With RPBE//rev-vdW-DF2, we obtain for the elementary step H2O* → OH* + H* on EtCp-covered Ir(211) (1.6 EtCp nm⁻²) (1.82 nm² cell) (remark: any barrier to entering the layer is left out) an energy of the transition state relative to the gas-phase reactant of 0.34 eV.
Calculations on an O atom (bonded to 1 In and 4 Zn; 2.81 Å from the defect) at interstitial H (charge -1; as a hydroxyl; nearest metals Zn at 2.3 Å, Zn at 2.4 Å, Zn at 2.5 Å, Zn at 2.6 Å and In at 2.8 Å) in amorphous indium gallium zinc oxide with an atomic ratio of In:Ga:Zn = 2:1:3 with r2SCAN meta-GGA (remark: such values missed their lab check; a learned potential made the glass; metals trap two of the electrons, and in HSE06 such forms are almost never as stable as charge +1; includes a lasting rearrangement of the glass) yield a quadrupole coupling C_Q of ¹⁷O of 3.12 MHz and a field-gradient asymmetry η of 0.31.
Calculations on the reaction Ta-N-H* + BCl3 → Ta-N-BCl2* + HCl (next cycle's ligand exchange; following N-H* + TaCl5 → N-TaCl4* + HCl and then N-TaCl4* + NH3 → N-TaCl3(NH2)* + HCl and then N-TaCl3(NH2)* + NH3 → N-TaCl2(NH2)2* + HCl and then N-TaCl2(NH2)2* + NH3 → N-TaCl(NH2)3* + HCl and then N-TaCl(NH2)3* + NH3 → N-Ta(NH2)4* + HCl; the grafted Ta is bonded to one NH of the surface) on (0001)-oriented beta-Si3N4 with surface concentrations of 6.0 NH2/nm2 and 6.0 NH/nm2 (1.50 nm² cell) with transition-state theory on RPBE//r2SCAN+rVV10 (remark: r2SCAN+rVV10 missed its lab check on barriers) yield a log10 of the rate constant of crossing the barrier in s⁻¹ (from the adsorbed state, 100 °C) of 0.8, a log10 of the rate constant of crossing the barrier in s⁻¹ (from the adsorbed state, 200 °C) of 3.3, a log10 of the rate constant of crossing the barrier in s⁻¹ (from the adsorbed state, 300 °C) of 4.9 and a log10 of the rate constant of crossing the barrier in s⁻¹ (from the adsorbed state, 400 °C) of 6.0.
Calculations on amorphous gallium zinc oxide (1:2 Ga:Zn) with one O replaced by N (mean over 5 sites with 1 Ga + 3 Zn around the replaced O) with HSE06 hybrid DFT (remark: a learned potential made the glass; not checked against measurements, and a related check on crystals missed; the RPA puts such levels lower in energy) yield a transition level below conduction band (+1/-1) of 1.29 eV.
With ωB97M-V/SMD//B3LYP-D4, we obtain for the Si–C bond-breaking reaction of Si(OH)F2-CH2SiH3 (a cluster modeling SiC or SiCO) with NH2O⁻ in water (3 further explicit waters, etchant at 1 mol/L, associative path) (remark: this method missed its lab check; the change with temperature is unreliable) a Gibbs energy barrier at 80 °C (largest rise from the reactants or any minimum reached first, even off the path) of 118.9 kJ/mol and a log10 of the Eyring rate per bond in s⁻¹ (80 °C, 1 mol/L of etchant) of -4.7.
With RPBE//rev-vdW-DF2, we obtain for the reaction SiCl4* → SiCl3* + Cl* on Ni-terminated δ-Ni2Si(100) (axes b < a < c) precovered with 5.7 Cl per nm² (1.05 nm² cell) (remark: any barrier to entering the layer is left out; DFT didn't follow the whole path) an energy of the transition state relative to the gas-phase reactant of 1.57 eV.
Calculations on the decomposition of adsorbed Ti(CH3)Cl3 to adsorbed Ti(CH2)Cl3 and adsorbed H on silicon-terminated C54 TiSi2(111) with 17.6 preadsorbed titanium atoms per square nanometer (1.36 nm² cell) with rev-vdW-DF2 (remark: this method missed its lab check on clean surfaces' barriers; the program warned about an electronic state; it may split as it lands) yield an activation barrier from the adsorbed reactant of 0.39 eV.
With r2SCAN+rVV10, we obtain for H-passivated 4H-SiC(000-1), one H on each outermost C, after 4.1 HF per nm² have been taken up (0.98 nm² cell) (remark: a rebuilt layer, which a real surface needn't reach; from a provisional projection; on the hexagonally stacked one of this polytype's two terraces) a mean ICOHP of the intact back bonds to C before the modification (surface Si bonded to 1 F of the added atoms) of -7.27 eV and a mean ICOHP of the intact back bonds to C after the modification (surface Si bonded to 1 F of the added atoms) of -7.45 eV.
With rev-vdW-DF2, we obtain for the reaction RhCp(CO)2* → Rh(CO)2* + (Cp)* on Rh(211) precovered with 1.7 (Cp) per nm² (1.78 nm² cell) (remark: this method missed its lab check on clean surfaces' barriers; the layer rearranges into a higher form than its reference, and a lower one may exist; an adsorbate's ring lies on the surface, and has nearly left its metal; the search may have missed a lower arrangement of the layer) an activation barrier from the adsorbed reactant of 0.47 eV.
With PBEsol on HSE06 geometries, we obtain for tungsten replacing zirconium (W_Zr) in monoclinic ZrO2 (charge 0, spin 1, about C1 symmetry, nucleus: Zr with 7 O at 2.06 to 2.26 Å, 3.45 Å from the atom with the most spin) (remark: not checked against measurements) a quadrupole coupling eQVzz/h of ⁹¹Zr of -22.7 MHz.
With RPBE on r2SCAN geometries, we obtain for aluminum replacing rhodium (Al_Rh) in orthorhombic RhSi (Pnma) (remark: not checked against measurements) a solution energy (against bulk Al and bulk Rh) of 1.60 eV.
With one-shot HSE06 on r2SCAN+rVV10 orbitals and geometries, we obtain for an isolated slab with 4 metal-atom layers built from bulk ferroelectric Pca21 HfO2 in the (111) orientation (polar axis c, with 4 H2O taken up on each face and 1 × (H⁺ taken off on the positive face and H⁺ added on the negative face) per 45 Å² cell) (remark: not checked against measurements) an energy relative to the bulk monoclinic (P21/c) phase and free H2O at 0 K of 6.9 meV per cation.